Relaxed structures from a DFT study of acetylacetone (enol) adsorbed on GaAs(100)-(2×2), ending in As dimers with one H each

They can include metastable forms and reference structures, such as a clean host or a free molecule. Learned potentials proposed many of the starting structures, and made any amorphous part.

A slab (As40C5Ga32H16O2), relaxed in r2SCAN+rVV10 with the first 36 atoms held:
95
Lattice="11.2952 0 0 0 11.2952 0 0 0 35" pbc="T T F"
H 3.93 3.989 5
H 10.189 4.482 5
H 9.578 9.637 5
H 4.541 10.13 5
As 6.582 0.918 6.049
As 1.889 1.906 6.049
As 0.935 6.565 6.049
As 7.537 7.554 6.049
As 3.645 3.647 6.444
As 10.473 4.824 6.444
As 9.293 9.295 6.444
As 4.826 10.472 6.444
Ga 2.819 0.202 7.573
Ga 5.653 2.621 7.573
Ga 0.199 2.83 7.589
Ga 2.625 5.642 7.589
Ga 8.466 5.85 7.573
Ga 0.005 8.269 7.573
Ga 5.846 8.477 7.589
Ga 8.273 11.289 7.589
As 9.883 1.412 8.899
As 7.059 4.236 8.864
As 4.236 7.059 8.899
As 1.412 9.883 8.864
As 4.236 1.412 9.125
As 9.883 7.059 9.125
As 1.412 4.236 9.158
As 7.059 9.883 9.158
Ga 0 0 10.434
Ga 5.648 0 10.434
Ga 2.824 2.824 10.434
Ga 8.471 2.824 10.434
Ga 0 5.648 10.434
Ga 5.648 5.648 10.434
Ga 2.824 8.471 10.434
Ga 8.471 8.471 10.434
As 4.285 4.197 11.838
As 9.834 4.279 11.84
As 9.937 9.838 11.84
As 4.183 9.924 11.837
As 1.451 1.361 11.852
As 7.02 1.46 11.852
As 7.102 7.011 11.854
As 1.37 7.11 11.855
Ga 8.497 0.003 13.114
Ga 11.271 2.818 13.116
Ga 2.847 5.654 13.118
Ga 5.622 8.466 13.114
Ga 5.649 2.85 13.392
Ga 8.483 5.636 13.399
Ga 0.004 8.497 13.406
Ga 2.804 11.252 13.395
As 1.409 4.237 14.441
As 7.063 9.878 14.435
As 9.893 1.402 14.485
As 4.227 7.07 14.488
As 4.224 1.4 14.839
As 7.068 4.245 14.884
As 9.893 7.067 14.888
As 1.405 9.875 14.924
Ga 2.588 2.837 16.044
Ga 5.87 11.264 16.038
Ga 11.252 0.218 16.132
Ga 8.496 2.593 16.075
Ga 0.255 5.612 16.091
Ga 5.628 5.884 16.079
Ga 2.839 8.223 16.135
Ga 8.237 8.521 16.086
As 10.478 3.644 17.216
As 3.688 4.766 17.184
As 4.833 9.297 17.214
As 9.225 10.527 17.243
As 7.486 0.958 17.597
As 0.929 1.917 17.62
As 1.966 6.488 17.647
As 6.569 7.561 17.619
H 10.833 8.069 18.171
O 0.617 9.134 18.326
O 10.127 7.418 18.537
H 4.022 4.401 18.614
H 10.159 3.985 18.655
H 4.553 9.666 18.654
H 9.475 10.217 18.7
C 0.647 9.233 19.583
H 1.58 11.136 19.713
C 10.179 7.581 19.843
H 2.646 9.765 19.993
C 1.646 10.158 20.197
H 8.212 6.938 20.254
H 9.433 5.685 20.405
C 11.06 8.477 20.405
C 9.229 6.739 20.606
H 1.515 10.264 21.273
H 11.091 8.587 21.479
H 9.295 6.925 21.675

A slab (As40C5Ga32H16O2), relaxed in r2SCAN+rVV10 with the first 36 atoms held:
95
Lattice="11.2952 0 0 0 11.2952 0 0 0 35" pbc="T T F"
H 3.93 3.989 5
H 10.189 4.482 5
H 9.578 9.637 5
H 4.541 10.13 5
As 6.582 0.918 6.049
As 1.889 1.906 6.049
As 0.935 6.565 6.049
As 7.537 7.554 6.049
As 3.645 3.647 6.444
As 10.473 4.824 6.444
As 9.293 9.295 6.444
As 4.826 10.472 6.444
Ga 2.819 0.202 7.573
Ga 5.653 2.621 7.573
Ga 0.199 2.83 7.589
Ga 2.625 5.642 7.589
Ga 8.466 5.85 7.573
Ga 0.005 8.269 7.573
Ga 5.846 8.477 7.589
Ga 8.273 11.289 7.589
As 9.883 1.412 8.899
As 7.059 4.236 8.864
As 4.236 7.059 8.899
As 1.412 9.883 8.864
As 4.236 1.412 9.125
As 9.883 7.059 9.125
As 1.412 4.236 9.158
As 7.059 9.883 9.158
Ga 0 0 10.434
Ga 5.648 0 10.434
Ga 2.824 2.824 10.434
Ga 8.471 2.824 10.434
Ga 0 5.648 10.434
Ga 5.648 5.648 10.434
Ga 2.824 8.471 10.434
Ga 8.471 8.471 10.434
As 4.289 4.195 11.838
As 9.83 4.281 11.84
As 9.933 9.84 11.84
As 4.187 9.923 11.839
As 1.451 1.363 11.852
As 7.021 1.463 11.852
As 7.102 7.009 11.855
As 1.37 7.108 11.854
Ga 8.496 0.006 13.116
Ga 11.27 2.821 13.114
Ga 2.85 5.653 13.114
Ga 5.625 8.466 13.119
Ga 5.668 2.867 13.396
Ga 8.469 5.623 13.407
Ga 11.284 8.483 13.399
Ga 2.822 11.268 13.392
As 1.41 4.24 14.436
As 7.064 9.882 14.443
As 9.874 1.423 14.486
As 4.245 7.049 14.488
As 4.248 1.423 14.839
As 7.068 4.245 14.925
As 9.875 7.052 14.889
As 1.403 9.873 14.885
Ga 2.603 2.854 16.038
Ga 5.884 11.282 16.045
Ga 11.27 0.23 16.076
Ga 8.516 2.606 16.134
Ga 0.237 5.598 16.088
Ga 5.633 5.897 16.133
Ga 2.845 8.234 16.08
Ga 8.219 8.507 16.093
As 10.544 3.592 17.245
As 3.644 4.819 17.213
As 4.785 9.351 17.186
As 9.286 10.479 17.218
As 7.54 0.911 17.622
As 0.987 1.865 17.598
As 1.908 6.554 17.619
As 6.508 7.629 17.648
H 8.94 6.052 18.177
O 7.875 4.995 18.368
O 9.652 6.716 18.515
H 4.451 9.716 18.615
H 10.296 3.901 18.702
H 3.932 4.451 18.652
H 9.604 10.142 18.658
C 7.864 4.919 19.627
H 6.87 3.045 19.755
C 9.622 6.584 19.825
H 5.88 4.443 20.164
H 0.296 7.248 20.196
C 6.876 4.004 20.277
H 10.364 8.496 20.335
C 8.754 5.697 20.421
C 10.578 7.448 20.557
H 7.077 3.856 21.336
H 8.74 5.609 21.497
H 10.525 7.285 21.63

A slab (As40C5Ga32H16O2), relaxed in r2SCAN+rVV10 with the first 36 atoms held:
95
Lattice="11.2952 0 0 0 11.2952 0 0 0 35" pbc="T T F"
H 3.93 3.989 5
H 10.189 4.482 5
H 9.578 9.637 5
H 4.541 10.13 5
As 6.582 0.918 6.049
As 1.889 1.906 6.049
As 0.935 6.565 6.049
As 7.537 7.554 6.049
As 3.645 3.647 6.444
As 10.473 4.824 6.444
As 9.293 9.295 6.444
As 4.826 10.472 6.444
Ga 2.819 0.202 7.573
Ga 5.653 2.621 7.573
Ga 0.199 2.83 7.589
Ga 2.625 5.642 7.589
Ga 8.466 5.85 7.573
Ga 0.005 8.269 7.573
Ga 5.846 8.477 7.589
Ga 8.273 11.289 7.589
As 9.883 1.412 8.899
As 7.059 4.236 8.864
As 4.236 7.059 8.899
As 1.412 9.883 8.864
As 4.236 1.412 9.125
As 9.883 7.059 9.125
As 1.412 4.236 9.158
As 7.059 9.883 9.158
Ga 0 0 10.434
Ga 5.648 0 10.434
Ga 2.824 2.824 10.434
Ga 8.471 2.824 10.434
Ga 0 5.648 10.434
Ga 5.648 5.648 10.434
Ga 2.824 8.471 10.434
Ga 8.471 8.471 10.434
As 4.285 4.192 11.84
As 9.835 4.274 11.839
As 9.936 9.842 11.838
As 4.182 9.928 11.84
As 1.454 1.361 11.854
As 7.018 1.459 11.853
As 7.099 7.011 11.853
As 1.373 7.11 11.852
Ga 8.496 0.004 13.115
Ga 11.271 2.815 13.118
Ga 2.847 5.651 13.116
Ga 5.621 8.467 13.114
Ga 5.635 2.834 13.399
Ga 8.469 5.62 13.392
Ga 0.019 8.512 13.396
Ga 2.818 11.268 13.406
As 1.415 4.231 14.441
As 7.053 9.887 14.437
As 9.892 1.399 14.488
As 4.225 7.068 14.485
As 9.894 7.069 14.84
As 4.225 1.401 14.887
As 7.05 4.224 14.884
As 1.418 9.889 14.925
Ga 0.237 5.63 16.044
Ga 8.247 8.5 16.038
Ga 11.276 0.244 16.136
Ga 8.489 2.583 16.077
Ga 2.57 2.856 16.09
Ga 5.621 5.875 16.073
Ga 2.865 8.249 16.134
Ga 5.879 11.243 16.09
As 10.43 3.7 17.184
As 3.643 4.822 17.215
As 4.891 9.235 17.247
As 9.284 10.466 17.216
As 7.549 0.908 17.619
As 0.858 1.981 17.646
As 1.896 6.547 17.621
As 6.631 7.51 17.597
H 3.191 0.31 18.18
O 2.128 10.531 18.361
O 3.9 0.969 18.527
H 10.097 4.063 18.614
H 3.967 4.48 18.653
H 4.635 9.537 18.704
H 9.567 10.1 18.657
C 2.12 10.441 19.619
H 1.151 8.555 19.732
C 3.867 0.821 19.834
H 0.14 9.934 20.145
H 5.824 1.525 20.198
C 1.141 9.51 20.26
H 4.564 2.734 20.395
C 3.005 11.218 20.42
C 4.812 1.686 20.579
H 1.339 9.357 21.32
H 2.989 11.121 21.495
H 4.78 1.49 21.648

A slab (As40C5Ga32H16O2), relaxed in r2SCAN+rVV10 with the first 36 atoms held:
95
Lattice="11.2952 0 0 0 11.2952 0 0 0 35" pbc="T T F"
H 3.93 3.989 5
H 10.189 4.482 5
H 9.578 9.637 5
H 4.541 10.13 5
As 6.582 0.918 6.049
As 1.889 1.906 6.049
As 0.935 6.565 6.049
As 7.537 7.554 6.049
As 3.645 3.647 6.444
As 10.473 4.824 6.444
As 9.293 9.295 6.444
As 4.826 10.472 6.444
Ga 2.819 0.202 7.573
Ga 5.653 2.621 7.573
Ga 0.199 2.83 7.589
Ga 2.625 5.642 7.589
Ga 8.466 5.85 7.573
Ga 0.005 8.269 7.573
Ga 5.846 8.477 7.589
Ga 8.273 11.289 7.589
As 9.883 1.412 8.899
As 7.059 4.236 8.864
As 4.236 7.059 8.899
As 1.412 9.883 8.864
As 4.236 1.412 9.125
As 9.883 7.059 9.125
As 1.412 4.236 9.158
As 7.059 9.883 9.158
Ga 0 0 10.434
Ga 5.648 0 10.434
Ga 2.824 2.824 10.434
Ga 8.471 2.824 10.434
Ga 0 5.648 10.434
Ga 5.648 5.648 10.434
Ga 2.824 8.471 10.434
Ga 8.471 8.471 10.434
As 4.285 4.192 11.837
As 9.835 4.276 11.839
As 9.935 9.842 11.84
As 4.182 9.928 11.84
As 1.454 1.362 11.855
As 7.017 1.459 11.852
As 7.099 7.012 11.853
As 1.372 7.111 11.853
Ga 8.492 0.002 13.116
Ga 11.276 2.821 13.118
Ga 2.844 5.648 13.114
Ga 5.626 8.472 13.114
Ga 5.633 2.832 13.396
Ga 8.47 5.622 13.392
Ga 0.016 8.511 13.399
Ga 2.821 11.272 13.406
As 1.422 4.228 14.449
As 7.049 9.893 14.447
As 9.885 1.408 14.481
As 4.231 7.064 14.474
As 9.893 7.069 14.846
As 4.227 1.405 14.886
As 7.048 4.225 14.878
As 1.419 9.893 14.925
Ga 0.235 5.626 16.048
Ga 8.244 8.502 16.044
Ga 11.265 0.256 16.124
Ga 8.482 2.586 16.076
Ga 2.578 2.845 16.102
Ga 5.62 5.873 16.069
Ga 2.87 8.237 16.118
Ga 5.865 11.25 16.102
As 10.423 3.696 17.185
As 3.644 4.825 17.214
As 4.888 9.234 17.243
As 9.283 10.473 17.217
As 7.546 0.913 17.622
As 0.861 1.985 17.647
As 1.897 6.551 17.618
As 6.625 7.505 17.597
H 2.487 10.894 18.173
O 3.544 0.673 18.362
O 1.83 10.179 18.515
H 10.088 4.06 18.615
H 3.981 4.51 18.654
H 4.61 9.517 18.7
H 9.589 10.122 18.657
C 3.623 0.683 19.62
H 5.481 1.71 19.735
C 1.968 10.211 19.825
H 4.07 2.668 20.177
H 1.321 8.238 20.202
C 4.53 1.679 20.27
H 0.062 9.455 20.336
C 2.853 11.084 20.416
C 1.112 9.251 20.559
H 4.696 1.467 21.324
H 2.945 11.098 21.492
H 1.275 9.308 21.633
